Calculated properties

r2SCAN meta-GGA predicts that NaBaNdWO6 [F-43m, No. 216] has a volume per atom of 15 Å³/atom. r²SCAN+rVV10 predicts that Tl2ZnSiTe4 [I-42m, No. 121] has a volume per atom of 30 Å³/atom. r2SCAN meta-GGA gives Sc6GeS4 [Cmcm, No. 63] a volume per atom of 19 Å³/atom. r²SCAN+U predicts that La16Ni7FeIr8O48 [P-1, No. 2] has a volume per atom of 12 Å³/atom. r²SCAN+rVV10 gives Hg3In2Se6 [R3] a volume per atom of 29 Å³/atom. HSE06+D3 predicts that ordered MoTe1.5Se0.5 [P3m1, No. 156] has a volume per atom of 22 Å³/atom. r²SCAN+rVV10 predicts that CsCu2Sc3Te6 [C2/m, No. 12] has a volume per atom of 29 Å³/atom. r2SCAN meta-GGA gives RuRh2 [Amm2, No. 38] a volume per atom of 14 Å³/atom.